DFT results

[PBEsol] (11-20) SrZn2AsSb surface (space group P3m1), t_film = 6.5 Å: calculated smallest direct gap = 0.587 eV
[LDA] TlGaPAs (space group R3m), (11-20) surface, 4.1 Å film: calculated band gap = 1.19 eV
[HSE06] (110) GaP surface, t_film = 9.7 Å: calculated band gap = 1.69 eV; vs measured: bulk GaP (zincblende, F-43m): band gap 2.25 eV (300 K)
[rev-vdW-DF2] 2H-MoS2, neutral Li_i, 24-atom simulation cell, S-rich chemical potentials: defect formation energy = -0.62 eV
[PBE] rhombohedral BiFeO3, neutral V_Bi, 30-atom simulation cell: net spin moment of the cell = 1 μB, largest spin moment on one atom = 3.441 μB
[r2SCAN+rVV10] half-Heusler ScAuSn: calculated widest gap near the Fermi level = 0.215 eV, calculated gap between filled and empty levels = 0.215 eV
[PET-OMAD-S (machine-learned potential)] Sc4InN5 (space group I4/m): lowest optical phonon at the zone centre (negative if imaginary) = 167.6 cm⁻¹
[PBEsol] (11-20) CSi3 surface (space group R3m), t_film = 10.0 Å: mean distance to the nearest neighbour = 2.004 Å, distance between the film's outermost nuclei = 9.914 Å, shortest distance between two atoms = 1.834 Å
[PBE] In6Sn (space group C2/m): calculated band gap = 0.00 eV
[PBE0] NaSi2N3 (space group Cm), neutral V_N (3-fold site), 36-atom simulation cell: calculated gap between filled and empty levels = 2.337 eV, net spin moment of the cell = 1 μB, largest spin moment on one atom = 0.168 μB
[PBE] (010) RuMnO4 surface (space group Cmmm), t_film = 12.8 Å (remark: doubtful): mean distance to the nearest neighbour = 1.906 Å, distance between the film's outermost nuclei = 12.15 Å, shortest distance between two atoms = 1.859 Å
[PBE] TaTi3Si4 (space group Pmmm), Mg substituting for Ti (site 1 of 3), 1 in 12: density of states within about 0.4 eV of the Fermi level = 0.578 states/eV per atom